DFT results

Crystal  Space group  Case  Theory  Calculated band-gap energy [eV]
In₂GaSbAs₂  Imm2, no. 44  -  GW (G0W0 from r2SCAN)  0.5
InGa₄PAs₄  R3m, no. 160  +1.5% biaxial strain in the (0001) plane  DD-RSH-CAM  0.8
AlB3N4  P-4m2  +3.6% biaxial strain in the (001) plane  GFN1-xTB (tight binding)  2.5
Ga₃Al₂N₄P  R3m, no. 160  -  HISS  0.0
Zr₂MgAl  Cmmm, no. 65  on the lattice of Zr2ZnAl  WC  0.0
ZrNiSi  P4/nmm, no. 129  -  HISS+SOC  0.0
Ba₃LaN₄  I4/mmm, no. 139  -  HSE06  0.0
Sb₄S₅Te  C2/m, no. 12  -  r2SCAN  0.0